Simulation summary

a Si dangling bond (backed by three O) near the interface of SiO2 on the polar faces of 4H-SiC (4.6 Å into the amorphous SiO2 from interface 1, the Si face, (0001), of 4H-SiC against SiO2) was studied in HISS (remark: one site in one model; shallow levels aren't counted), where its favoured charge state with the Fermi energy at the 4H-SiC VBM equals 1 e and its defect charge state with the Fermi level at the conduction band edge of 4H-SiC equals -1 e.